Formula, Symmetry, Case, Functional, Result
In2Ta3Se6, R32, -, r²SCAN, formation energy per atom -0.8 eV/atom
ScVPt2Sn2, Pmn21, 119Sn Mössbauer spectrum, r²SCAN, mean isomer shift δ with respect to CaSnO3 or SnO2 1.53 mm/s